C at an interstitial site in the Σ3(111)[1-10] symmetric tilt grain boundary of bcc W, one C atom per 0.17 nm² of boundary, pulled along its normal at 0 K with the lateral lattice held, 30-site bicrystal 4.5 Å across at its narrowest with boundaries 14 Å apart / GGA-PBEsol (remark: not checked against measurements; the boundary with C gave way in part first, so it may depend much on the loading steps; too small to tell from the scatter between runs) / theoretical tensile strength change compared with the solute-free boundary 4.3 %
interstitial H at the Σ5 (310)[001] symmetric tilt grain boundary in bcc Mo, one H atom per 0.31 nm² of boundary, pulled along its normal at 0 K with the lateral lattice held, 52-site bicrystal 5.2 Å across at its narrowest with boundaries 13 Å apart / GGA-PBEsol (remark: not checked against measurements) / theoretical tensile strength change compared with the solute-free boundary -11.9 %
fcc Cu bicrystal with substitutional Bi at its Σ5 (210)[001] symmetric tilt boundary, one Bi atom per 0.14 nm² of boundary, pulled along its normal at 0 K with the lateral lattice held, 30-site bicrystal 3.6 Å across at its narrowest with boundaries 12 Å apart / GGA-PBEsol (remark: not checked against measurements) / theoretical tensile strength change compared with the solute-free boundary -42.9 %